{"compound": "SnGa2MgN4", "space_group": "I-42m, no. 121", "method": "derived from a search for surface states (r2SCAN+rVV10)", "remark": "may differ on a face or cut of like energy", "surface-to-bulk band gap ratio (semilocal DFT) [%]": 74}
{"compound": "Ba3CuAg", "space_group": "P21/m", "method": "r2SCAN+rVV10", "mean atomic volume [A^3/atom]": 43}
{"compound": "ordered Pb2Hf0.125Ti0.875O4", "space_group": "Cm, no. 8", "method": "r2SCANh", "remark": "with spin-orbit coupling", "formation energy ΔE_cp relative to the most competing phases [meV atom⁻¹]": 136}
{"compound": "L10 PdMn", "space_group": "P4/mmm, no. 123", "system": "(101) surface plane, slab: large", "method": "learned potential, on a structure that it relaxed and DFT didn't", "O adsorption energy from a machine-learned potential (geometry optimized with that potential, not DFT) [eV]": -0.04}
{"compound": "CdPt5As", "space_group": "P4/mmm, no. 123", "method": "DFT (r2SCAN)", "shear modulus [GPa]": 64, "Young's modulus [GPa]": 173}
{"compound": "RuBiSe", "space_group": "P21/c, no. 14", "method": "hybrid DFT (HSE06)", "theoretical direct band gap [eV]": 1.04}
{"compound": "Bi2SeS2", "space_group": "Pnma, no. 62", "method": "r2SCAN+rVV10", "magnetic moment per atom [μB per atom]": 0.0}
{"compound": "Al4ZrO8", "space_group": "C2/m", "method": "hybrid DFT (HSE06)", "magnetic moment per atom [μB per atom]": 0.0}
{"compound": "chromium monoarsenide (CrAs)", "space_group": "F-43m, no. 216", "measured": "CrAs (zincblende, F-43m): saturation moment per atom 1.5 μB (film, 300 K, epitaxial on GaAs(001), field in plane, SQUID magnetometry)", "method": "r2SCAN+rVV10", "magnetic moment per atom [μB per atom]": 1.5}
{"compound": "Pt3NiO6", "space_group": "Cmmm, no. 65", "method": "r2SCAN+U", "magnetic moment per atom [μB per atom]": 0.0}
{"compound": "WYC2", "space_group": "Pnma, no. 62", "system": "(103) surface plane", "method": "DFT (r2SCAN)", "surface formation energy [J m-2]": 2.0}
{"compound": "wurtzite-kesterite CZSiS", "method": "DFT (r2SCAN)", "lowest formation energy of an A_B + B_A antisite defect pair [eV]": 0.25}
{"compound": "ZrRhSb", "space_group": "F-43m", "method": "DFT (r2SCAN)", "magnetic moment per atom [μB per atom]": 0.0}
{"compound": "ZnHf2N", "space_group": "Cmcm, no. 63", "method": "DFT (r2SCAN)", "degree of elongation of the equilibrium particle shape": 1.02, "equilibrium morphology flatness": 1.13, "proportion of the equilibrium particle surface occupied by the dominant facet type [%]": 29, "average surface energy of the equilibrium crystal shape [J m-2]": 1.859, "E_form (5 nm NP) [eV/atom]": -0.869, "sphericity Ψ of the equilibrium particle shape": 0.93}
{"compound": "Eu2TiO4", "space_group": "I4/mmm", "method": "DFT (r2SCAN)", "shear modulus [GPa]": 80, "Young's modulus [GPa]": 203}
{"compound": "Sc8As4S3", "space_group": "C2/m, no. 12", "method": "DFT (r2SCAN)", "mass density [g/cm^3]": 4.15, "formation energy ΔE_cp relative to the most competing phases [meV atom⁻¹]": 39, "cohesion energy [eV/atom]": 5.18, "electronic DOS g(E_F) [per eV per atom]": 0.47}